Compound	System	Method	Remark	O 1s BE shift vs. mean O BE of the defect-free film [eV]
low-density amorphous InGaZnO4 (5.53 g/cm³)	O atom (neighbours Zn at 1.98 Å (which has 4 O), In at 2.06 Å (5 O), In at 2.07 Å (5 O), In at 2.48 Å (6 O); 2.63 Å from the defect) at an O vacancy holding one H (charge +1; as H on metal; the missing O was bonded to 3 In and 1 Ga; nearest metals Ga at 1.9 Å, In at 2.2 Å, In at 2.4 Å, In at 2.6 Å and Zn at 3.3 Å)	HSE06 ΔSCF on r2SCAN geometries	not checked against measurements; a learned potential made the glass; includes a lasting rearrangement of the glass; without the cell's charged background, about 0.2 eV higher per unit of positive charge	-0.05